{"formula": "Al4PAs2Sb", "sg": "R3m", "case": "+2% axial strain in the [0001] direction", "xc": "r²SCAN", "lowest Γ-point phonon frequency excluding acoustic modes (imaginary reported as negative) [cm-1]": 53.79, "direction-averaged lattice contribution to the thermal conductivity at 300 K [W/mK]": 35.16, "in-plane (⊥ c) lattice thermal conductivity at 300 K [W/mK]": 42.50, "mean phonon thermal conductivity κph at 300 K, excluding phonon-isotope scattering [W/mK]": 35.53}
{"formula": "ordered Ga0.2Al0.8N", "sg": "I-4", "case": "pressure: 10 GPa", "xc": "GGA-PBEsol", "lowest Γ-point phonon frequency excluding acoustic modes (imaginary reported as negative) [cm-1]": 250.4, "direction-averaged lattice contribution to the thermal conductivity at 300 K [W/mK]": 115.7, "in-plane (⊥ c) lattice thermal conductivity at 300 K [W/mK]": 118.8, "lattice thermal conductivity κL along c at 300 K [W/mK]": 109.5, "mean phonon thermal conductivity κph at 300 K, excluding phonon-isotope scattering [W/mK]": 120.2}
{"formula": "HgRhF6", "sg": "R-3", "xc": "PET-OMat-S (machine-learned potential)", "lowest Γ-point phonon frequency excluding acoustic modes (imaginary reported as negative) [cm-1]": 92.29}
{"formula": "cubic Ca2Ge", "xc": "optB86b-vdW", "lowest Γ-point phonon frequency excluding acoustic modes (imaginary reported as negative) [cm-1]": 161.8}